Simulation summary

a free-standing (-101) film of 8 cation layers cut from monoclinic (P21/c) HfO2 (with 4 H2O taken up on each face per 35 Å² cell) was studied in one-shot HSE06 on r2SCAN+rVV10 orbitals and geometries (remark: not checked against measurements), where its energy relative to the bulk monoclinic (P21/c) phase and free H2O at 0 K equals -124.3 meV per cation.